DFT (PBE) run on ScTaV2Re2 (space group Imm2) finished: N(E) within ~0.2 eV of EF = 0.452 states/eV per atom
DFT (PBE) run on Se (space group C2/m), at 4 GPa (remark: doubtful: the k-mesh, or the interpolation on it, may be too coarse) finished: N(E) within ~0.2 eV of EF = 0.162 states/eV per atom
PBE+D3(BJ) run on TaWAs2Cl2 (space group P-6m2), at 6 GPa finished: N(E) within ~0.2 eV of EF = 0.487 states/eV per atom
DFT (PBE) run on Pt3Pd3GeSi2 (space group P-62m), +2.4% biaxial strain in the (0001) plane finished: N(E) within ~0.2 eV of EF = 0.190 states/eV per atom, elastic strain energy = 7.541 meV per atom, avg. in-plane stress (+ = tension) = 2.932 GPa
PBE+D4 run on Li2CuAs (space group Fm-3m), on the lattice of Li2NaAs finished: N(E) within ~0.2 eV of EF = 0.360 states/eV per atom, average Fermi velocity = 5.213 10⁵ m/s
DFT (PBEsol) run on MnCoSb2As2 (space group Pm), at 16 GPa finished: N(E) within ~0.2 eV of EF = 0.572 states/eV per atom, electron spin polarization in an energy window around EF = -39.90 %, highest spin moment of any atom = 0.665 μ_B
DFT (PBEsol) run on NdZn2Si2 (space group I4/mmm), at 4 GPa finished: N(E) within ~0.2 eV of EF = 1.438 states/eV per atom, electron spin polarization in an energy window around EF = 69.42 %, highest spin moment of any atom = 3.089 μ_B
DFT-LDA run on MnP-type nickel germanide finished: N(E) within ~0.2 eV of EF = 0.303 states/eV per atom